DFT results

At the DFT-r2SCAN level, Ag2CdPbS2Se2 (space group Fmm2) (+3.6% shear strain between [100] and [010]) shows a mean distance to the nearest neighbour of 2.562 Å, a shortest distance from Pb to its first shell of neighbours of 2.572 Å and a longest distance from Pb to its first shell of neighbours of 2.661 Å.